First-principles data

crystal & symmetry & functional & modulus of rigidity (Hill average) [GPa] & modulus of elasticity (Hill average) [GPa] & stiffness matrix element C11 [GPa] & stiffness matrix element C12 [GPa] & stiffness matrix element C13 [GPa] \\
\hline
Ba$_3$TiZr$_2$O$_9$ & P-3m1, #164 & GGA-PBEsol & 102.0 & 254.4 & 301.3 & 99.42 & 104.1 \\